Formula	Space group	Case	Method	Remark	Result
rubidium hexafluorotantalate(V)	#225	uniaxial strain ∥ [111]: +3%, transverse dimensions constant	PBEsol	-	calculated minimum vertical band gap 6.646 eV
HfNb2O7	#205	-	r2SCAN	-	calculated minimum vertical band gap 4.274 eV
Cu2PbTe3	Imm2	-	r2SCAN	-	formation enthalpy -0.14 eV per atom
SrLuO4	Cm	-	HSE06	doubtful: a missing or small moment may come from starting with too little spin, or none	calculated bandgap 0.00 eV
K2LiP	R3m	-	PBEsol	without LO-TO splitting	ω_max(Γ) 297 cm^-1
AlBN2	Cm	+1% biaxial strain in the (100) plane, other dimensions held	HSE06+BSE	-	Eb^exc of the direct-exciton ground state 0.386 eV; optical gap (lowest bright exciton) 4.331 eV; refractive index at 589 nm including excitonic effects 2.338
ordered Ga0.5Al0.5N	#59	-	DD-RSH-CAM	-	calculated minimum vertical band gap 4.315 eV
Ti3Ru4Cu	Pmmm	on the lattice of Ti3Ru4Al	HSE06	-	DOS within ~0.2 eV of EF 0.479 states/eV per atom